Calculated properties

DD-RSH-CAM, as a correction to r2SCAN+rVV10 gives the (010) surface of K2S (Pnma) (atoms: as cut) an E_vac − E_VBM (DD-RSH-CAM) of 5.50 eV and an E_vac − E_CBM (DD-RSH-CAM) of 0.76 eV.